substitutional Si at the Σ5(210)[001] symmetric tilt grain boundary in fcc Cu, 1 Si atom per 0.14 nm² of GB, loaded normal to the GB at 0 K, lateral dimensions fixed, 30-site bicrystal, minimum width 3.6 Å, GB spacing 12 Å, strain relative to the clean bicrystal length, tension positive
functional: RPBE
normal stress at 0% strain: 1.7 GPa
normal stress at 3% strain: 5.9 GPa
normal stress at 6% strain: 9.3 GPa